{"compound": "half-Heusler TiPtSn", "method": "HSE06+D3", "theoretical band gap E_g [eV]": 1.40}
{"compound": "hexagonal lanthanum oxysulfide", "method": "DFT (r2SCAN)", "theoretical band gap E_g [eV]": 3.38}